Calculated properties

When a Pd-on-B substitution in h-boron nitride (space group P63/mmc, No. 194) is calculated with DFT-HSE06, the d_NN(Pd–N) at q = -2 is 2.06 Å, the Pd displacement from the ideal lattice site, charge state -2 is 1.20 Å, the d_NN(Pd–N) at q = -3 is 2.09 Å and the Pd displacement from the ideal lattice site, charge state -3 is 1.42 Å.